DFT results

[PBEsol] SrTiO3 (perovskite, 4 f.u.) with N-for-O substitution (×2) and O vacancy (×1), most stable configuration found, fully relaxed, P1 symmetry, pseudocubic a ≤ b ≤ c (remark: not checked against measurements): a = 3.886 Å, lattice parameter b = 3.917 Å, c-axis length = 3.962 Å, V_f.u. = 60.30 Å³, mean octahedron–anion–octahedron bond angle = 166.3 deg, maximum deviation from 90° of the angles between lattice vectors = 0.3 deg